Simulation summary

| Compound | Space group | Case | Method | Remark | Surface energy γ [J m⁻²] |
|---|---|---|---|---|---|
| (001)-oriented Co2Cu5 surface | C2/m, No. 12 | 7.6 Å slab | HSE06 | doubtful: it includes the strain energy of another functional's geometry | 1.69 |
| beta-OsP4 | P-1 | (001) surface, 11.7 Å film | HISS | doubtful: it includes the strain energy of another functional's geometry | 1.93 |
| (110)-oriented MgScNi surface | P4/mmm, No. 123 | 9.0 Å slab | HSEsol | doubtful: it includes the strain energy of another functional's geometry | 1.26 |
| (001)-oriented HfTaC2 surface | P4/nmm, No. 129 | 9.0 Å slab | optB88-vdW | doubtful: it includes the strain energy of another functional's geometry | 2.01 |
| SrAl2TiO6 | C2/c | (100) surface, 7.8 Å film | TM | doubtful: it includes the strain energy of another functional's geometry | 0.63 |
| (010)-oriented orthorhombic-I hafnium(IV) oxide surface | Pbca, No. 61 | 5.0 Å slab | PBEsol | - | 1.75 |
| (001)-oriented Au2GeBi2 surface | P-1, No. 2 | 9.0 Å slab | LDA | doubtful: it includes the strain energy of another functional's geometry | 0.81 |
| (100)-oriented CsK2Au2 surface | Cmc21, No. 36 | 10.3 Å slab | r²SCAN | - | 0.22 |
| (11-20)-oriented Sc2AuGa3 surface | P3m1, No. 156 | 4.3 Å slab | PET-OMAD-S (machine-learned potential) | - | 1.36 |
| (11-20)-oriented Ti4C3Bi surface | R-3m, No. 166 | 4.7 Å slab | r²SCAN | - | 2.46 |
| (100)-oriented sodium carbodiimide surface | C2/m, No. 12 | 11.8 Å slab | sX-LDA | doubtful: it includes the strain energy of another functional's geometry | 0.71 |
| YScAsTe | R3m | (11-20) surface, 10.0 Å film | optPBE-vdW | doubtful: it includes the strain energy of another functional's geometry | 1.09 |
| (010)-oriented RbKSe5 surface | Cm, No. 8 | 16.8 Å slab | HSE06 | - | 0.18 |
| CaCoNiSi2 | I-4m2 | (100) surface, 7.7 Å film | optB86b-vdW | doubtful: it includes the strain energy of another functional's geometry | 1.81 |
| Au4InGa2 | R-3m | (10-11) surface, 3.6 Å film | MACE-MPA-0 (machine-learned potential) | - | 0.43 |
| (110)-oriented AuCu2Zn surface | Pmmm, No. 47 | 13.1 Å slab | r2SCAN+SOC | doubtful: it includes the strain energy of another functional's geometry | 1.17 |
| (010)-oriented Ca2RhGeSn surface | C2/m, No. 12 | 4.4 Å slab | r²SCAN | - | 1.06 |
| (101)-oriented CaLa4Y surface | P4/mmm, No. 123 | 10.7 Å slab | HSEsol | doubtful: it includes the strain energy of another functional's geometry | 0.84 |
| (10-11)-oriented Y4SeS2 surface | R-3m, No. 166 | 13.3 Å slab | r2SCAN+D3(BJ) | - | 1.31 |
| (11-20)-oriented Ga3Al2PSb4 surface | R3m, No. 160 | 6.4 Å slab | r²SCAN | - | 0.61 |
| (10-10)-oriented GdPdIn surface | P-62m, No. 189 | 19.7 Å slab | PBEsol | - | 1.39 |
| (11-20)-oriented PtPd2Au surface | C2/m, No. 12 | 4.2 Å slab | PET-OMat-S (machine-learned potential) | - | 1.52 |
| NaSnF2Br | P21/m | (010) surface, 6.1 Å film | PBEsol | - | 0.22 |
| (110)-oriented cubic mercury difluoride surface | - | 3.9 Å slab | r2SCAN+SOC | doubtful: it includes the strain energy of another functional's geometry | 0.45 |